First-principles data

[HSE06 on r2SCAN+rVV10 geometries] polar orthorhombic (Pca21) HfO2 with Lu on 18.8% of the cation sites and compensating vacancies on 4.69% of the O sites, stress-free, one quasi-random Hf26Lu6O61 cell, uniform polarization reversal through the tetragonal structure (remark: not checked against measurements; the polar phase is strongly distorted; a more distorted form of the stress-free polar phase is lower; the tetragonal structure is distorted; the reversed state isn't stable): barrier to reach the tetragonal phase = 21.3 meV per formula unit
[r2SCAN-D4 on a saddle from the learned potential OrbMol-v2] the gas-phase ligand exchange Rh(CH2CHCH2)3 + AlH3 → RhH(CH2CHCH2)2 + AlH2(CH2CHCH2) (remark: not checked against measurements; DFT didn't confirm this saddle): transition-state electronic energy relative to the separated reactants (singlet path, step 2 of 2) = -47.6 kJ/mol
[r2SCAN+rVV10 on rescaled r2SCAN geometries] tantalum(IV) carbide (space group Fm-3m), O bound to the Ta vacancy, O coordinated to 5 Ta, host C in off-lattice positions, vacancy formation energy included, O referenced to O2 gas and removed Ta to elemental Ta (remark: not checked against measurements): solution energy (without zero-point energy) = 2.57 eV, solution energy (with zero-point energy from r2SCAN) = 2.58 eV
[transition-state theory on rev-vdW-DF2//r2SCAN+rVV10] bare Cu(111), reaction Ru(tmm)(CO)3 → Ru(tmm)(CO)2* + CO* (Ru(tmm)(CO)3 = tricarbonyl(trimethylenemethane)ruthenium) at a full inhibitor layer of trichloro(propyl)silane (bound by Si(nPr)Cl3 → SiC3H7Cl2* + Cl*; 2.0 per nm²), 1.48 nm² cell, gas at 10 Pa (remark: not checked against measurements; a spectator ligand has slipped on or left its metal; the inhibitors move aside, over an unknown barrier; the product can fall back, so it assumes a further step that takes 1 s; with estimated vibrations): log10 of the net rate per site in s⁻¹, ignoring competing reactions (150 °C) = -33.1, log10 of the net rate per site in s⁻¹, ignoring competing reactions (250 °C) = -29.3, log10 of the net rate per site in s⁻¹, ignoring competing reactions (350 °C) = -26.7
[HSE06-D3(BJ)//r2SCAN+rVV10 with a ωB97M-V cluster correction] Ge(111) with a single hydrogen atom chemisorbed on each first-layer germanium atom, etch step (*Ge)3GeH + HF(g) + H2O(g) → (*Ge)2GeHF + *GeH + H2O(g) (HF breaking the Ge-Ge back bond, with H2O as the proton's relay), periodic slab with a lateral area of 1.25 nm² (remark: not checked against measurements): co-adsorption energy of both molecules before reaction (negative if bound) = -0.62 eV, reaction energy (from the separated reactants to the separated products) = 0.60 eV, reaction energy (from the separated reactants to the adsorbed products, before desorption) = 0.32 eV, desorption energy of the gaseous product = 0.27 eV
[ωB97M-V/SMD//B3LYP-D4] the aqueous reaction Si(OH)2(CH3)2 + HF → SiF(OH)(CH3)2 + H2O, undissociated molecules at 1 mol/L in pure water, no explicit solvent (remark: checked against only a few measurements; the continuum hydrates HF too weakly): Gibbs energy of reaction at 25 °C = -42.7 kJ/mol, electronic energy of reaction = -51.4 kJ/mol
[PBEsol ΔSCF on r2SCAN+rVV10 geometries] bare Ru(0001), C atom (bonded to 2 H, C and Ru; one of 2 alike) of intact adsorbed tricarbonyl(2,3-dimethylbutadiene)ruthenium, coverage 0.99 per nm² (remark: not checked against measurements; at best metastable, as a reacted form is lower; a charge-transfer final state, so the main line may lie higher): core-level C 1s binding-energy shift (relative to C bonded to 2 H, C and Ru in gaseous Ru(dmbd)(CO)3, after adding the adsorbate-free surface's work function) = -0.97 eV
[DFT (LDA)] layered hexagonal (held flat) Ga0.75Sc0.25N with La on 4.17% of the cation sites, stress-free, one quasi-random Ga34Sc12La2N48 cell (remark: not checked against measurements): energy relative to the wurtzite phase = 246.9 meV per formula unit
[DFT-HSE06] lanthanum and phosphorus co-doped Hf0.5Zr0.5O2, monoclinic P21/c polymorph, 6.25% and 6.25% of cation sites respectively, σ = 0, single SQS configuration, Hf14Zr14La2P2O64 (remark: not checked against measurements): mean optical permittivity = 4.21
[ωB97M-V//ωB97X-D3(BJ)] gaseous Y(MeCp), name: (methylcyclopentadienyl)yttrium (remark: a ground state's spin is unsure): ground-state spin multiplicity = 1
[ωB97M-V/SMD//B3LYP-D4] first transition state in the aqueous cleavage of the Ge-F bond of [GeF4-F]⁻ by water (helped by HF), 3 further explicit waters, etchant at 1 mol/L, associative path; at this point: Ge-O forms: Ge-F Wiberg bond order (bond to the leaving group) = 0.58, intrinsic atomic orbital charge on the central Ge = 1.96 e, intrinsic atomic orbital charge on the leaving F = -0.60 e, Ge-O Wiberg bond order (forming bond) = 0.03
[DFT-r2SCAN] a Si dangling bond (backed by three O) near the interface of SiO2 on Si0.75Ge0.25(001) strained to Si, 3.6 Å into the amorphous SiO2 from interface 2, total charge 0, reaction: Si• + HCl → Si-Cl + H (remark: one path at one site in one model; the released atom ends up bonded, not free; an end point may not be fully relaxed; the path dips below its start; not checked against measurements): energy of the initial state relative to the neutral dangling bond alone and HCl in the gas = -0.27 eV
[a collision-limit estimate on ωB97M-V//PBE0-D3(BJ)] gas-phase reaction TiCl4(SMe2) → TiCl4 + Me2S (remark: not checked against measurements): log10 of an upper bound on the high-pressure rate constant in s⁻¹ (200 °C) = 12.7
[TASK on r2SCAN geometries] β-Ga2O3 (C2/m) containing Zr_Ga defects at 6.3×10²⁰ cm⁻³ (1.67% of all Ga sites), neutral dopants periodically arranged on sites with 6-fold oxygen coordination, undoped lattice constants from r2SCAN, SOC omitted (remark: not checked against measurements): shift of the valence band edge on doping (aligned at the host's cores) = -0.028 eV, spectral weight kept by the valence band edge = 97 %, share of the valence band edge on Zr = 0.0 %, shift of the conduction band edge on doping (aligned at the host's cores) = 0.008 eV, spectral weight kept by the conduction band edge = 98 %, share of the conduction band edge on Zr = 0.3 %
[transition-state theory on CCSD(T)//PBE0-D3(BJ)] the gas-phase reaction Ag(dmap) + H2O → Ag(OH) + Hdmap, dmap: 1-dimethylamino-2-propoxo (remark: not checked against measurements; the saddle lies below the separated products; the reactants first form a complex; the barrier from the reactants' complex may be much higher): log10 of the rate per molecule in s⁻¹ under 100 Pa of the co-reactant (200 °C) = 2.9, log10 of the rate per molecule in s⁻¹ under 100 Pa of the co-reactant (300 °C) = 3.8, log10 of the rate per molecule in s⁻¹ under 100 Pa of the co-reactant (400 °C) = 4.3
[RPBE//r2SCAN+rVV10] α-cristobalite SiO2(101) with 4.9 single silanols per nm², etch step (*O)3Si(OH) + SF4(g) → (*O)3SiF + SF3(OH)(g) (SF4 replacing OH), 1.63 nm² cell (remark: r2SCAN+rVV10 missed its lab check on barriers): activation barrier (from the adsorbed state) = 1.01 eV, transition-state energy (relative to the separated reactants) = 1.06 eV, reverse barrier (from the adsorbed products) = 1.21 eV, overall barrier (largest rise from any state to a later one, desorption included) = 1.14 eV